Computed values

crystal & space group & functional & reflectivity for light of wavelength 450 nm [%] & reflectivity for light of wavelength 550 nm [%] & reflectivity for light of wavelength 633 nm [%] & reflectivity for light of wavelength 650 nm [%] \\
\hline
LaRhCuGa2 & P4/nmm & r2SCAN & 54 & 56 & 61 & 62 \\
ScHf$_2$Ir$_3$ & P4/mmm & r2SCAN & 44 & 47 & 56 & 56 \\
LaIrZnAl & R3m & r2SCAN & 48 & 46 & 58 & 59 \\
La2Pt4GaAs3 & P-4m2 & r2SCAN & 44 & 44 & 49 & 49 \\
Hf2ZnGa & Amm2 & r2SCAN & 37 & 42 & 45 & 46 \\
Pt$_7$SnSb$_2$ & I4/mmm & r2SCAN & 54 & 59 & 62 & 63 \\
Sc$_2$Au$_3$ & I4/mmm & r2SCAN & 45 & 44 & 43 & 42 \\
Pd$_{16}$Se$_7$ & I$\bar{4}$3m & r2SCAN & 40 & 46 & 50 & 51 \\
Sc$_6$BiAs$_2$S$_3$ & C2/m & r2SCAN & 37 & 33 & 33 & 33 \\
SrAu$_2$Al$_5$ & Immm & r2SCAN & 64 & 59 & 55 & 55 \\
YCuAg$_2$ & Cmcm & r2SCAN & 49 & 52 & 60 & 61 \\
Ca$_3$RhAg$_2$ & Cmmm & r2SCAN & 59 & 66 & 70 & 71 \\
Sc$_2$MgFe & P4/mmm & r2SCAN & 54 & 55 & 53 & 53 \\
Sc$_2$CuZn & P4/mmm & r2SCAN & 41 & 40 & 44 & 45 \\
V$_2$CrFe & P4/mmm & r2SCAN & 56 & 55 & 53 & 53 \\
PtTe & R$\bar{3}$m & r2SCAN+rVV10 & 55 & 64 & 60 & 59 \\
BaPdSn & P2$_1$/c & r2SCAN & 43 & 44 & 51 & 52 \\
La12MgNi6 & Im-3 & r2SCAN & 52 & 59 & 60 & 61 \\
Zr4Rh12P & Im-3m & r2SCAN & 57 & 57 & 54 & 53 \\
Y$_2$Ni$_3$CuSn$_4$ & P$\bar{4}$m2 & r2SCAN & 42 & 43 & 43 & 45 \\
SrGa7 & C2/m & r2SCAN & 70 & 70 & 70 & 70 \\
BaSrAu$_{10}$ & Pmmm & r2SCAN & 46 & 58 & 61 & 61 \\
La$_4$Cu$_3$Zn & Pmm2 & r2SCAN & 50 & 65 & 65 & 65 \\
La$_2$AlSi$_2$ & Pbam & r2SCAN & 51 & 56 & 56 & 55 \\